Computed values

According to DFT-HSE06, orthorhombic Ca1 Li1 N1 in Pnma has a calculated least direct gap of 2.40 eV. According to DFT-HSE06, rhombohedral Au1 La1 O2 in R-3m has a calculated least direct gap of 3.80 eV.